DFT results

DFT-HSE06 predicts that a two-dimensional (2D) nanosheet of CoC4N2H4Cl2 has an ionization potential (IP) of 6.62 eV. When V (Im-3m) is measured, the work function is 4.11 eV (approximate, photoelectric threshold). r²SCAN+D3(BJ) predicts that a bcc vanadium metal(1 1 1) slab (d_slab = 3.4 Å) has a work function of 4.20 eV. DFT-PBEsol predicts that the (11-20) surface of SnGe4S2Te3 (space group R3m) (4.1 Å film) has an ionization potential (IP) of 4.82 eV. DFT-HSE06 predicts that a substitutional P impurity at the Se site (site 5 of 6) in ordered Mg0.5Cd0.5Se (space group P3m1) (site fraction 1/24) (remark: doubtful: it includes the strain energy of another functional's geometry) has a substitution energy E_sub of 3.17 eV. DFT (LDA) predicts that beta-tungsten monoboride has a density of electronic states g(E) within roughly 0.4 eV on either side of the Fermi level of 0.383 states/eV per atom. DFT-HSE06 gives a Fe2Co3Ni4(1 0 0) slab (space group C2/m) (d_slab = 10.0 Å) a work function of 3.95 eV. DFT-r2SCAN predicts that LiBaSr3Bi3O12 (space group R-3m) has a hole conductivity effective mass (directional harmonic mean) of 1.321 m0. DFT-PBEsol gives an orthorhombic CsAgCl2(0 0 1) slab (d_slab = 5.5 Å) an electron affinity χ of 2.58 eV.